crystal	space group	case	method	result	lab value
Co4Al3Ge	P4/mmm	-1% biaxial strain in the (001) plane	DFT (LDA)	calculated band-gap energy 0.00 eV	-
ordered Hg0.25Mg0.75Se0.75Te0.25	P3m1	-2.4% biaxial strain in the (11-20) plane	DFT-r2SCAN	mean atomic volume 28.0 Å3/atom	-
Ba4N2HI	R-3m	+2.25% uniaxial strain along [0001]	DFT-PBEsol	mean atomic volume 27.0 Å3/atom	-
Y2In	P63/mmc	+2.4% uniaxial strain along [1-100], other dimensions held	PET-OMat-S (machine-learned potential)	lowest optical-branch frequency at the BZ center (negative for an imaginary mode) 60.81 cm⁻¹	-
ordered PbS0.5Se0.5	R-3m	-	DFT-r2SCAN	stiffness matrix element C33 80.27 GPa; stiffness matrix element C44 45.74 GPa; νH 0.264; longitudinal sound velocity vl (polycrystalline) 3.509 km s⁻¹; isotropic aggregate VS 1.988 km s⁻¹; Debye temperature from elastic constants 216.6 K	-
Na2LaScSeS3	Pm	-	DFT-HSE06	calculated Eg^dir 2.844 eV	-
TiV2Si2	P4/mbm	-	DFT (LDA)	calculated band-gap energy 0.00 eV	-
NaCuAsO4	I-4	-	DFT-PBEsol	calculated band-gap energy 0.65 eV	-
ordered CdS0.4Se0.6	R3m	-1% biaxial strain in the (0001) plane	PET-OMat-S (machine-learned potential)	strain energy per atom 1.439 meV atom⁻¹; direction-averaged in-plane stress σip (positive for tension) -0.839 GPa	-
ordered LiLuS0.5Te1.5	C2	-	DFT-HSE06	conduction-band effective mass 0.70 m0	-
ordered TlI0.5Cl0.5	Amm2	-0.5% biaxial strain in the (001) plane	DFT (LDA)	calculated band-gap energy 1.38 eV	-
AgInSe2	R3m	-	DFT-r2SCAN	calculated band-gap energy 0.00 eV	AgInSe2 (chalcopyrite, I-42d): band gap 1.24 eV (300 K)